Simulation summary

With DFT-r2SCAN, we obtain for Bi2ZnO5 (Pbca) a shear modulus μ of 42 GPa and an E-modulus of 111 GPa.

Calculations on sodium silver fluoride (NaAgF2) (R-3m) with DFT-r2SCAN yield a shear modulus μ of 13 GPa and an E-modulus of 36 GPa.

Calculations on praseodymium manganese cobalt germanide (Pr2Mn3CoGe4) (P-4m2) with DFT-PBEsol yield a shear modulus μ of 68 GPa and an E-modulus of 171 GPa.

Calculations on K4Ta3O10 (I4/mmm) with DFT-r2SCAN yield a shear modulus μ of 67 GPa and an E-modulus of 169 GPa.

With DFT-r2SCAN, we obtain for hafnium cobalt silicide (Hf3Co4Si4) (Immm) (treated as non-magnetic) a shear modulus μ of 120 GPa and an E-modulus of 299 GPa.

With DFT-r2SCAN, we obtain for Ruddlesden-Popper Sr4Fe3O10 a shear modulus μ of 86.4 GPa and an E-modulus of 216 GPa.

With DFT-r2SCAN, we obtain for GeAs (R3m) a shear modulus μ of 20 GPa and an E-modulus of 47 GPa.

With DFT-r2SCAN, we obtain for iron cobalt silicide (FeCoSi) (Pnma) a shear modulus μ of 51 GPa and an E-modulus of 141 GPa.

Calculations on the Hf-Co-Ga compound HfCoGa2 (I4mm) with DFT-r2SCAN yield a shear modulus μ of 82 GPa and an E-modulus of 209 GPa.

Calculations on beta-magnesium arsenide (P-3m1) with DFT-r2SCAN yield a shear modulus μ of 26 GPa and an E-modulus of 69 GPa.

With r²SCAN+U, we obtain for LiLa4NiO8 (Cmmm) a shear modulus μ of 82 GPa and an E-modulus of 207 GPa.

Calculations on the Mn-Fe compound Mn6Fe7 (C2/m) with DFT-r2SCAN yield a shear modulus μ of 56 GPa and an E-modulus of 143 GPa.